crystal; symmetry; system; method; work function [eV]
(001) tetragonal GeNiPd surface; #129; 6.2 Å film; DFT-PBE; 4.19
trigonal hafnium ditelluride (HfTe2); #164; 2D form, 3 layers; DFT (LDA); 4.96